Computed values

ZrW2Mo2C5 (No. 156) was studied in SCAN, where its density of states N(E) averaged over approximately EF ± 0.2 eV equals 0.355 states/eV per atom. Pd5AgS (No. 123) was studied in PBEsol (remark: doubtful), where its density of states N(E) averaged over approximately EF ± 0.2 eV equals 0.530 states/eV per atom.